Simulation summary

At the r2SCAN level, Gd4PdGa12 [Im-3m] shows a magnetic moment per atom of 0.00 μ_B/atom.
At the r2SCAN level, La2Ni15Rh2 [R-3m] shows a magnetic moment per atom of 0.50 μ_B/atom.